## AlN, pair made of nitrogen-site oxygen and aluminum-site yttrium, charge 0, spin 1/2, about C1 symmetry, nucleus: N with 4 Al at 1.87 to 1.90 Å, 1.9 Å from the atom with the most spin
DD-PBE0 on HSE06 geometries results
remark: this charge is never the stable one
¹⁴N Fermi contact hyperfine constant: 35.9 MHz
¹⁴N anisotropic hyperfine constant b (A∥ = a + 2b): 2.17 MHz
¹⁴N quadrupole coupling constant e²qQ/h: -0.20 MHz
Voronoi spin population of the atom: 0.061 electrons

## beta-Si3N4, pair made of silicon-site carbon and silicon-site hafnium, charge +1, spin 1/2, about C1 symmetry, nucleus: N with 2 Si at 1.73 Å, with the most spin
DD-PBE0 on HSE06 geometries results
¹⁴N Fermi contact hyperfine constant: 23.9 MHz
¹⁴N anisotropic hyperfine constant b (A∥ = a + 2b): 36.5 MHz
¹⁴N quadrupole coupling constant e²qQ/h: 4.96 MHz
Voronoi spin population of the atom: 0.762 electrons